DFT results

[r²SCAN] YNbCoAu in Amm2, -0.75% uniaxial strain along [001]: first-shell Y bond distance (max.) = 2.831 Å, avg. transverse strain ε_T = 0.262 %
[GGA-PBE] Y₃TaO₇ in Cmcm, +2% biaxial strain in the (001) plane: first-shell Y bond distance (max.) = 2.696 Å, strain perpendicular to the (001) plane = -1.296 %